First-principles data

trigonal Bi₃Ca₉N₂ (space group No. 164), neutral Ca vacancy (V_{Ca}) (13-fold site), pure-element reservoirs, 28-atom supercell by hybrid DFT (HSE06) (remark: doubtful: it includes the strain energy of another functional's geometry) => ΔEf 0.2 eV
orthorhombic Mo₆Nb₅Ti (space group No. 71), neutral Mo vacancy (V_{Mo}) (next to 7 Nb and 1 Ti), pure-element reservoirs, 24-atom supercell by hybrid DFT (HSE06) (remark: doubtful: it includes the strain energy of another functional's geometry) => ΔEf 3.2 eV